Relaxed structures from a DFT study of the aqueous cleavage of the Sn-O bond of Sn(CH3)2(OH)-OSn(OH)2CH3 (a cluster model of a tin-oxo resist) by water; 3 further explicit waters, hydrolysis

They can include metastable forms and fragments. Learned potentials proposed many of the starting structures.

The reactants' complex (3 C, 20 H, 8 O and 2 Sn atoms, singlet), relaxed in B3LYP-D4 in a continuum of water:
33
pbc="F F F"
C -2.039 2.341 2.627
Sn -1.084 1.706 0.842
O -2.39 1.298 -0.622
O 0.19 3.08 0.134
O 0.064 0.084 1.035
Sn -0.161 -1.821 0.427
C 1.351 -2.915 1.458
C -2.235 -2.279 0.239
O 0.559 -1.541 -1.49
O 1.219 2.151 -2.28
O 2.654 0.664 1.33
O -0.863 0.341 -2.75
O 2.817 0.05 -1.396
H -2.721 1.544 2.952
H -2.594 3.265 2.416
H -1.264 2.52 3.386
H -1.921 0.953 -1.417
H 0.586 2.781 -0.722
H 2.296 -2.363 1.357
H 1.073 -3.004 2.517
H 1.442 -3.913 1.006
H -2.73 -2.072 1.199
H -2.348 -3.339 -0.026
H -2.654 -1.638 -0.548
H 0.704 -2.379 -1.958
H 0.451 1.612 -2.57
H 1.872 1.467 -1.992
H 2.718 1.626 1.428
H 1.674 0.48 1.273
H -0.367 -0.435 -2.368
H -1.225 0.043 -3.597
H 2.875 0.269 -0.438
H 2.053 -0.574 -1.451

The products' complex (3 C, 20 H, 8 O and 2 Sn atoms, singlet), relaxed in B3LYP-D4 in a continuum of water:
33
pbc="F F F"
C 3.09 3.229 -0.829
Sn 1.491 1.877 -0.486
O -0.021 2.641 0.581
O 1.958 0.296 0.691
O 0.705 1.117 -2.152
Sn -0.624 -2.283 -0.719
C 1.136 -2.723 -1.844
C -2.292 -3.537 -0.288
O -1.373 -0.556 -1.565
O 0.005 2.022 3.221
O -2.361 1.279 0.186
O -1.782 -0.063 2.564
O -0.064 -1.504 1.06
H 2.726 4.033 -1.483
H 3.41 3.629 0.142
H 3.907 2.675 -1.311
H -0.883 2.186 0.379
H 2.783 -0.134 0.41
H 1.651 -3.583 -1.394
H 1.78 -1.833 -1.813
H 0.851 -2.95 -2.881
H -2.809 -3.781 -1.226
H -2.965 -2.987 0.385
H -1.937 -4.457 0.198
H -1.957 -0.732 -2.32
H -0.386 2.764 3.705
H 0.04 2.319 2.274
H -2.293 0.811 1.052
H -2.061 0.603 -0.473
H -1.197 0.648 2.912
H -1.166 -0.642 2.04
H -0.06 0.514 -1.961
H 0.696 -0.879 0.946

The products' complex (3 C, 20 H, 8 O and 2 Sn atoms, singlet), relaxed in B3LYP-D4 in a continuum of water:
33
pbc="F F F"
C -2.176 3.294 0.853
Sn -0.397 2.232 1.34
O -0.351 1.481 -0.827
O 1.471 2.809 0.799
O -0.361 0.248 1.765
Sn 0.446 -2.357 -0.794
C 1.801 -2.921 0.753
C -0.201 -3.461 -2.497
O 1.225 -0.571 -1.471
O -0.174 2.815 3.309
O 3.101 0.667 0.137
O -1.253 -1.672 0.079
O -2.611 0.104 -1.377
H -1.94 4.019 0.063
H -2.536 3.805 1.755
H -2.92 2.571 0.492
H 0.299 0.748 -1.038
H 1.883 3.296 1.531
H 1.439 -3.839 1.236
H 2.794 -3.088 0.314
H 1.84 -2.098 1.481
H -0.878 -2.823 -3.081
H -0.729 -4.364 -2.157
H 0.674 -3.741 -3.1
H 1.35 -0.552 -2.433
H 0.613 2.425 3.718
H -1.229 1.095 -1.092
H 2.502 0.168 -0.463
H 2.556 1.443 0.404
H -0.999 -1.006 0.77
H -0.391 0.106 2.724
H -2.173 -0.654 -0.893
H -2.675 -0.181 -2.3

The reactants' complex (3 C, 20 H, 8 O and 2 Sn atoms, singlet), relaxed in B3LYP-D4 in a continuum of water:
33
pbc="F F F"
C -0.649 2.852 2.331
Sn -0.889 1.209 1.004
O 2.528 1.785 -0.446
O -0.074 2.757 -0.72
O 0.647 0.109 0.387
Sn 0.542 -1.636 -0.641
C 2.369 -2.689 -0.314
C -1.44 -2.292 -1.085
O 0.905 -0.739 -2.498
O -1.714 -0.313 2.154
O -0.986 1.191 -2.783
O -2.362 1.091 -0.385
O -0.179 -2.453 1.734
H -1.318 3.657 1.999
H 0.398 3.178 2.278
H -0.907 2.521 3.345
H -2.966 0.368 -0.154
H -1.892 -0.024 3.062
H 3.162 -1.943 -0.157
H 2.279 -3.336 0.569
H 2.596 -3.291 -1.205
H -2.126 -1.879 -0.334
H -1.474 -3.39 -1.055
H -1.712 -1.93 -2.086
H 1.784 -0.334 -2.538
H -1.608 0.993 -2.047
H -0.763 -1.688 2.008
H 0.579 -2.42 2.338
H -0.291 0.481 -2.722
H 3.058 2.075 0.311
H 1.917 1.078 -0.089
H 0.906 2.675 -0.678
H -0.317 2.337 -1.584

A reactant or product on its own (2 C, 8 H, 2 O and 1 Sn atoms, singlet), relaxed in B3LYP-D4 in a continuum of water:
13
pbc="F F F"
C 0.888 -1.951 -0.183
Sn -0.104 -0.1 0.167
C 0.101 1.735 -0.909
O 0.264 0.263 2.139
O -2.076 -0.614 0.192
H 0.633 -2.316 -1.188
H 1.973 -1.802 -0.102
H 0.549 -2.672 0.575
H 1.144 2.077 -0.838
H -0.17 1.565 -1.96
H -0.572 2.478 -0.459
H 0.021 1.168 2.389
H -2.651 0.168 0.177
